DFT results

Within PBEsol, CdTe [Fm-3m] (on the lattice of SnTe) is found to have a bulk modulus K of 26 GPa. In the lab, CdTe (6-coordinate, Fm-3m) shows a bulk modulus of 68.7 GPa (high-pressure phase).

ordered Cd<sub>0.25</sub>Hg<sub>0.25</sub>Zn<sub>0.5</sub>Te [P3m1] was studied in Stillinger-Weber (force field), where its bulk modulus K equals 48 GPa.